PBEsol on HSE06 geometries run on beta-silicon nitride, P–Ge complex (P_Si–Ge_Si), charge 0, spin 1/2, about C1 symmetry, nucleus: N with 1 P at 1.57 Å, 1 Si at 1.72 Å and 1 Ge at 2.02 Å, 2.02 Å from the atom with the most spin (remark: this charge is never the stable one) finished: isotropic part of the nitrogen-14 hyperfine tensor = 107 MHz, nitrogen-14 anisotropic hyperfine parameter (A∥ − a)/2 = 4.90 MHz, quadrupolar coupling constant C_Q for nitrogen-14 = -2.33 MHz, site spin magnetisation (Voronoi-cell integration) = 0.145 electrons
HSE06 on r2SCAN geometries run on amorphous InGaZnO_x (In/Ga/Zn molar ratio 2/1/1), O atom (bonded to 3 In and 1 Zn; to 3 In and 1 Ga without the defect; 2.68 Å from the defect) at an O vacancy holding two H (charge 0; as two H on metals; the missing O was bonded to 1 In, 2 Ga and 1 Zn; nearest metals Ga at 1.7 Å, Zn at 1.8 Å, In at 2.2 Å, Ga at 3.1 Å and In at 3.7 Å) (remark: such values missed their lab check; a learned potential made the glass) finished: electric quadrupole coupling constant C_Q of the O-17 nucleus = 2.48 MHz
LAK on r2SCAN geometries run on amorphous In-Ga-Zn oxide (In:Ga:Zn = 2:1:2), Ga atom (bonded to 4 O; 3.53 Å from the defect) at an O vacancy holding two H (charge +2; as one H on metal and a hydroxyl; the missing O was bonded to 3 In and 1 Zn; nearest metals Zn at 1.9 Å, In at 2.1 Å, In at 2.2 Å, Ga at 3.7 Å and In at 3.8 Å) (remark: such values missed their lab check; a learned potential made the glass; the sign means little, as η is near 1) finished: ⁷¹Ga quadrupolar coupling constant C_Q = -15.8 MHz
HSE06-D3(BJ)//r2SCAN+rVV10 run on fluorinated In2O3(111) surface of the bixbyite phase at a F coverage of 3.4 nm⁻², reaction In(OH)2* + F* + H2O(g) → In(OH)3* + HF(g) at a top In atom (originally bonded to 3 O and 3 F), 1.78 nm² cell (remark: not checked against measurements) finished: ligand uptake energy (negative = exothermic) = 0.21 eV
r2SCAN+rVV10 run on Br_ad on free-standing ML 2H-MoSe2 (remark: not checked against measurements) finished: binding energy of the free neutral atom to the sheet (positive if bound) = 0.86 eV
r2SCAN+rVV10 run on freestanding GaN thin film with (0001) orientation and 7 cation layers derived from the wurtzite structure (P63mc), 2×2 cell, with 3 × (OH⁻ added on the positive face and H⁺ added on the negative face), doped with 1 In for Ga per 35 Å² cell, dopants in the middle layers (remark: not checked against measurements) finished: mean bond-vector displacement upon doping in cation plane 1, counted from the positive polarization face = 0.01 Å, mean bond-vector displacement upon doping in cation plane 2, counted from the positive polarization face = 0.02 Å, mean bond-vector displacement upon doping in cation plane 3, counted from the positive polarization face = 0.05 Å, mean bond-vector displacement upon doping in cation plane 4, counted from the positive polarization face = 0.09 Å, mean bond-vector displacement upon doping in cation plane 5, counted from the positive polarization face = 0.04 Å, mean bond-vector displacement upon doping in cation plane 6, counted from the positive polarization face = 0.01 Å
r2SCAN+rVV10//rev-vdW-DF2 run on CH2CH(ads) → C2H2(ads) + H(ads) on the Rh(100) surface (remark: the same calculation in rev-vdW-DF2 missed its lab check) finished: activation barrier relative to the adsorbed reactant = 0.09 eV
ωB97M-V/SMD//B3LYP-D4 run on first intermediate in the aqueous cleavage of the Si-O bond of Si-OH at a bridgehead of the cage Si(OSiH2O)3SiH (a cluster model of SiO2) by H3PO4, 3 further explicit waters, etchant at 1 mol/L, associative path; at this point: adduct finished: Si-O Wiberg bond order (bond to the leaving group) = 0.71, IAO charge on the central Si atom = 1.87 e, leaving-oxygen IAO charge = -0.86 e
RPBE run on a C dangling bond (backed by three C, a C on a Si site of the top layer) near the interface of SiO2 on the polar faces of 4H-SiC (model 4), 0.9 Å into the 4H-SiC from interface 1, the Si face, (0001), of 4H-SiC against SiO2, total charge 0, reaction: C-Cl + H2O → C-OH + HCl (remark: one path at one site in one model; an end point may not be fully relaxed; the path dips below its start; not checked against measurements) finished: forward barrier height = 2.30 eV, total-energy change from initial to final state = 0.14 eV
RPBE//rev-vdW-DF2 run on elementary step SiIN(CH3)2* → SiN(CH3)2* + I* at the Si/Ti-terminated (0001) surface of Ti5Si3 (remark: the program warned about an electronic state) finished: activation barrier relative to the adsorbed reactant = 0.87 eV
r2SCAN ΔSCF on r2SCAN+rVV10 geometries run on clean m-HfO2(-111), N atom (bonded to 2 C and Si, and to Hf of the surface) of intact adsorbed SiH3(NiPr2), coverage 0.76 per nm² (remark: not checked against measurements; at best metastable, as a reacted form is lower) finished: N 1s core-level shift (CLS) referenced to N coordinated by 2 C and Si in gas-phase SiH3(NiPr2) = -0.35 eV, initial-state contribution to the N 1s core-level shift relative to N bonded to 2 C and Si in gaseous SiH3(NiPr2) = 1.15 eV, relaxation part of the N 1s core-level binding-energy shift relative to N with 2 C and Si neighbors in isolated gas-phase SiH3(NiPr2) = -1.50 eV
r²SCAN run on oxygen vacancy near the HfSiO4/Si(001) interface, 0.4 Å into the amorphous HfSiO4 from interface 1, the upper (001) face of Si against HfSiO4, total charge 0, reaction: the O vacancy + H2 → 2 H on its cations (remark: one path at one site in one model; not checked against measurements) finished: forward barrier height = 0.77 eV, E_a,rev = 0.98 eV, total-energy change from initial to final state = -0.21 eV